First-principles data

Compound	Space group	Theory	Real part ε1 of the complex permittivity for 633 nm light	Imaginary relative permittivity (2nk) at 633 nm
cubic ScNiRhSn	F-43m	r²SCAN	4.7	14
tetragonal TiNbAl2	I-4m2	r²SCAN	4.3	19
orthorhombic YSc2Ru	Immm	r²SCAN	2.1	14
tetragonal Zr2SiSb3	P-4m2	r²SCAN	22	24
orthorhombic Ag2Nb3AsS6	Amm2	r²SCAN	16	7.0
tetragonal Sc2TiSnN	P4/mmm	r²SCAN	1.5	13
orthorhombic HfTaW	Imma	r²SCAN	11	26
tetragonal Pt3Si	I4/mcm	r²SCAN	4.4	27